Calculated properties

Crystal	Space group	System	Theory	Remark	⁶⁹Ga quadrupole coupling constant [MHz]	Voronoi spin population of the atom [electrons]
wurtzite GaN	P63mc	F on N's site next to P on N's site, charge +1, spin 1/2, about C1 symmetry, nucleus: Ga with 3 N at 1.94 Å and 1 P at 2.25 Å, 3.6 Å from the atom with the most spin	r2SCAN on HSE06 geometries	this charge is never the stable one	4.67	0.009
monoclinic Ga$_2$O$_3$	-	$\mathrm{Rh_{Ga}}$, charge +2, spin 1, on the Ga site with 6 O at a mean 2.00 Å, about Cs symmetry, nucleus: Ga with 4 O at 1.81 to 1.91 Å, 3.41 Å from the atom with the most spin, mean of 2 alike	PBEsol on HSE06 geometries	-	25.9	0.001